DFT results

formula & symmetry & functional & formation energy per atom [eV per atom] \\
\hline
RbKSbF5 & Cmcm, orthorhombic & r2SCAN+rVV10 & -2.9 \\
BaZnCr2O8 & R-3 & r²SCAN & -2.1 \\
Li3LaCe2S6 & C2/m, monoclinic & r²SCAN & -2.1 \\
Ca3OsN3 & Cmcm & r²SCAN & -0.9 \\